DFT results

r²SCAN run on carbon in Fd-3m, ISF lying in the (111) plane, normal strain of +3% across the plane (positive = tensile), σ⊥ held at the resulting value and its work included, one per 49 Å in a periodic cell (remark: not checked against measurements; a shift away from the gap comes only from the repetition) finished: calculated narrowing of the energy gap Eg = 0.003 eV, ΔE_VBM (E_VBM minus that of the perfect crystal) = 0.037 eV, conduction band offset relative to the perfect crystal (positive upward) = 0.035 eV
r2SCAN with HSE06 band edges run on rutile titanium(IV) oxide in P4_2/mnm, C(O) (remark: a charge may not be stable; an unsure finite-size correction; the host's gap is unsure) finished: transition level ε(+6/-2) measured from the VBM = 2.63 eV, transition level ε(+6/-2) measured down from the CBM = 0.75 eV